Simulation summary

- Ag2Pd3Zn (P4/mmm): DFT-r2SCAN D(E) averaged from about 0.2 eV below to about 0.2 eV above EF 0.277 states/eV per atom, unscreened plasma energy averaged over polarisation directions 6.419 eV, basal-plane Drude plasma energy ħω_p 6.548 eV, c-axis Drude plasma frequency 6.153 eV, (ρλ)_avg over directions 11.47 10⁻¹⁶ Ω m², bulk resistivity × MFP, basal plane 10.77 10⁻¹⁶ Ω m²
- HfTaNb2C2 (P3m1), on the lattice of TiTaNb2C2: DFT-r2SCAN D(E) averaged from about 0.2 eV below to about 0.2 eV above EF 0.538 states/eV per atom, unscreened plasma energy averaged over polarisation directions 3.403 eV, basal-plane Drude plasma energy ħω_p 3.480 eV, c-axis Drude plasma frequency 3.244 eV, (ρλ)_avg over directions 15.34 10⁻¹⁶ Ω m², bulk resistivity × MFP, basal plane 14.91 10⁻¹⁶ Ω m²
- Ag2AuIn (R3m, #160), on the lattice of Ag2ZnIn: DFT-HSE06 D(E) averaged from about 0.2 eV below to about 0.2 eV above EF 0.262 states/eV per atom
- Ni2CuAl (P4/mmm, #123): WC D(E) averaged from about 0.2 eV below to about 0.2 eV above EF 0.249 states/eV per atom
- MgAg3 (P63/mmc, #194): DFT-HSE06 D(E) averaged from about 0.2 eV below to about 0.2 eV above EF 0.192 states/eV per atom
- Sr3GaO (Pm-3m, #221): TM D(E) averaged from about 0.2 eV below to about 0.2 eV above EF 0.990 states/eV per atom
- NbNiPt (C2/c, #15), +3% biaxial strain in the (001) plane: HSEsol D(E) averaged from about 0.2 eV below to about 0.2 eV above EF 0.505 states/eV per atom, elastic strain energy 35.78 meV per atom, mean biaxial stress (tension positive) 12.72 GPa
- Zr3N2 (R-3c): optB86b-vdW D(E) averaged from about 0.2 eV below to about 0.2 eV above EF 0.445 states/eV per atom